Computed values

Task: estimate the derived from the RPA on formation and cohesion (on PBEsol's orbitals) result for γ-In2S3 (P-3m1).
Answer: formation energy per S atom by the RPA -1.11 eV

Q: What does derived from the RPA on formation and cohesion (on PBEsol's orbitals) give for monoclinic NbS4Ti (P2/m, monoclinic)?
A: The formation energy per S atom by the RPA is -1.85 eV.

Q: What does derived from the RPA on formation and cohesion (on PBEsol's orbitals) give for tetragonal Al2BeS4 (I-4, tetragonal)?
A: The formation energy per S atom by the RPA is -2.29 eV.

Q: What does derived from the RPA on formation and cohesion (on PBEsol's orbitals) give for trigonal S4SnTe (P-3m1, trigonal)?
A: The formation energy per S atom by the RPA is -0.29 eV.

Task: estimate the derived from the RPA on formation and cohesion (on PBEsol's orbitals) result for monoclinic Be2MgNb2S6 (Pm, monoclinic).
Answer: formation energy per S atom by the RPA -2.46 eV

Q: What does derived from the RPA on formation and cohesion (on PBEsol's orbitals) give for cubic MgS2 (Pa-3, cubic)?
A: The formation energy per S atom by the RPA is -1.75 eV.

Task: estimate the derived from the RPA on formation and cohesion (on PBEsol's orbitals) result for pyrite copper disulphide.
Answer: formation energy per S atom by the RPA -0.24 eV